Simulation summary

When the first intermediate in the aqueous cleavage of the Si-N bond of Si(OSiH3)(NH2)2-NHSiH3 (a cluster model of silicon oxynitride) by H3PO4 with H3O⁺ (3 further explicit waters, etchant at 1 mol/L, its parts already together, associative path; at this point: adduct) is calculated with ωB97M-V/SMD//B3LYP-D4, the Wiberg bond order between the central Si and the leaving N is 0.78, the q_IAO(central Si) is 1.80 e and the intrinsic atomic orbital (IAO) charge of the departing nitrogen is -1.17 e.
When the second transition state in the aqueous cleavage of the Si-N bond of Si(OH)F2-NHSiH3 (a cluster model of silicon nitride) by HO2⁻ (keeping its O-O bond) (3 further explicit waters, etchant at 1 mol/L, associative path; at this point: H transfer) is calculated with ωB97M-V/SMD//B3LYP-D4, the Wiberg bond order between the central Si and the leaving N is 0.52, the q_IAO(central Si) is 1.92 e and the intrinsic atomic orbital (IAO) charge of the departing nitrogen is -1.08 e.
When the third transition state in the aqueous cleavage of the Si-N bond of Si(NH2)2(OH)-N(SiH3)2 (a cluster model of silicon nitride) by two HF (3 further explicit waters, etchant at 1 mol/L, its parts already together, associative path; at this point: Si-F forms) is calculated with ωB97M-V/SMD//B3LYP-D4, the Wiberg bond order between the central Si and the leaving N is 0.69, the q_IAO(central Si) is 1.83 e, the intrinsic atomic orbital (IAO) charge of the departing nitrogen is -1.34 e and the forming-bond Si–F Wiberg index is 0.10.
We ran ωB97M-V/SMD//B3LYP-D4 on transition state 1 of the Si(CH3)(NH2)2-NHSiH3 + H2F3⁻ reaction in water (Si–N scission, cluster model of SiCN) (3 further explicit waters, etchant at 1 mol/L, associative path; at this point: Si-F forms) and found that its Wiberg bond order between the central Si and the leaving N is 0.83, its q_IAO(central Si) is 1.68 e, its intrinsic atomic orbital (IAO) charge of the departing nitrogen is -1.17 e and its forming-bond Si–F Wiberg index is 0.15.
When the first transition state in the aqueous cleavage of the Si-N bond of Si(NHSiH3)(NH2)2-NH2 (a cluster model of silicon nitride) by H2F3⁻ (3 further explicit waters, etchant at 1 mol/L, associative path; at this point: Si-F forms) is calculated with ωB97M-V/SMD//B3LYP-D4, the Wiberg bond order between the central Si and the leaving N is 0.81, the q_IAO(central Si) is 1.75 e, the intrinsic atomic orbital (IAO) charge of the departing nitrogen is -1.06 e and the forming-bond Si–F Wiberg index is 0.14.
When the third intermediate in the aqueous cleavage of the Si-N bond of Si(NH2)2(OH)-N(SiH3)2 (a cluster model of silicon nitride) by HF with H3PO4 (3 further explicit waters, etchant at 1 mol/L, its parts already together, associative path; at this point: adduct) is calculated with ωB97M-V/SMD//B3LYP-D4, the Wiberg bond order between the central Si and the leaving N is 0.62, the q_IAO(central Si) is 1.78 e, the intrinsic atomic orbital (IAO) charge of the departing nitrogen is -1.32 e and the WBI(Si–F, new bond) is 0.48.